DFT results

Crystal	Symmetry	System	Theory	Remark	Result	observed
BAl3P2Sb2	Cm	-	PET-OMat-S (machine-learned potential)	-	wavenumber of the lowest-lying optical phonon at the Brillouin zone centre (negative if imaginary) 54.76 cm-1	-
C	Fd-3m	+2.25% shear strain between [001] and [110]	LDA	-	strain energy 5.164 meV per atom; shear component of the stress tensor 13.35 GPa	-
LuTaS$_{4}$	C2/c, no. 15	-	HSE06	without LO-TO splitting	top zone-centre optical mode 445 cm-1	-
InGaSTe	Pm	-2% biaxial strain in the (001) plane	HSE06	-	calculated E$_{g}$ (direct) 1.653 eV	-
Zr$_{2}$Fe$_{2}$Al	Immm, no. 71	ε_[100] = +1.5%, uniaxial	EAM (force field)	-	strain energy 0.856 meV per atom; axial stress under uniaxial loading (tensile positive) 1.141 GPa	-
CaPd$_{5}$Si	P4/mmm, no. 123	-	PBEsol+SOC	-	density of states within about 0.2 eV of the Fermi energy 0.338 states/eV per atom	-
Ti$_{3}$Zn$_{2}$Ga	Cmmm, no. 65	-	LDA	-	density of states within about 0.2 eV of the Fermi energy 0.948 states/eV per atom	-
Ta$_{3}$RhPt$_{2}$	P4/mmm, no. 123	-	PBEsol	-	ΔH$_{f}$ -0.60 eV atom⁻¹	-
ScIr$_{2}$Ga	Fm$\bar{3}$m, no. 225	+2% biaxial strain parallel to (110), zero out-of-plane strain	r2SCAN	-	density of states within about 0.2 eV of the Fermi energy 0.120 states/eV per atom; strain energy 17.33 meV per atom; average of the two in-plane principal stresses (tension taken as positive) 8.784 GPa	-
HfNb$_{3}$P$_{2}$	I4mm, no. 107	-	TM	-	density of states within about 0.2 eV of the Fermi energy 0.580 states/eV per atom	-
tetragonal rutile stannic oxide	-	shear strain of +4.5% between the [001] and [110] directions	PBEsol on HSE06 bands with spin–orbit coupling	-	one-third of the trace of the electron mobility tensor at 300 K 367.9 cm² V⁻¹ s⁻¹	unstrained SnO2 (P42/mnm): electron mobility 260 cm²/(V s) (approximate)
ZnV$_{2}$Ga$_{4}$	I4/mmm, no. 139	-	HSE06	-	calculated energy gap 0.00 eV	-
Co4Al4Si3Ge	I4mm	-	PBEsol+SOC	doubtful: it includes the strain energy of another functional's geometry	energy relative to the composition-weighted average of CoAlGe and CoAlSi in their P4/nmm forms 2.163 meV per atom	-
ZrAg3	P63/mmc	-	PBEsol	-	incompressibility 122 GPa	-
C6N6O3	P63/m	at 1 GPa	r2SCAN+D3(BJ)	-	lattice constant a 8.903 Å; unit-cell parameter c 5.275 Å; density 1.872 g/cc; mean NN distance 1.200 Å; shortest bond length from O to its first coordination sphere 1.227 Å; first-shell O bond distance (max.) 1.227 Å	-
Ti$_{6}$C	Cmmm, no. 65	lattice parameters set to Ti$_{6}$O values	PBEsol	-	bulk resistivity at room temperature 67.8 μΩ·cm	-